Computed values

crystal, symmetry, theory, remark, result
Rb3Pm2SmO6, #12, hybrid DFT (HSE06), 4f levels left out, computed least direct gap 4.97 eV
LiHfAu, #129, DFT (r2SCAN), -, states at the Fermi level per eV per atom of its element (Hf 5d) 0.79; states at the Fermi level per eV per atom of its element (Au 5d) 0.056
LaHf2Sn, Cmcm, DFT (r2SCAN), -, nearest neighbours (Hf–Hf) 3.05 Å; nearest neighbours (Hf–Sn) 3.13 Å; nearest neighbours (La–Sn) 3.31 Å
Zr3ZnIn2, #123, DFT (r2SCAN), -, formation energy -0.38 eV per atom
YCu3(OH)6Cl3, #164, r²SCAN shifted to the HSE06 gap, -, onset of direct absorption at 1 per μm 4.03 eV; computed onset above band gap 0.06 eV; onset of direct absorption at 10 per μm 4.44 eV; direct absorption at 589 nm 0.00 per μm; efficiency of an ideal solar cell 0.5 μm thick by direct absorption 0.0 %
BaY2S4, Cmcm, r²SCAN+rVV10, -, elastic constant (C44) 32.9 GPa; elastic constant (C55) 32.4 GPa; elastic constant (C66) 49.1 GPa
Sr2Ag4SnGe3, P-4m2, DFT (r2SCAN), -, width of hyperbolic range 0.00 eV; mean interband ε2 from 800 to 2500 nm 30
KCO2N3, #14, DFT (r2SCAN), -, formation energy -0.32 eV per atom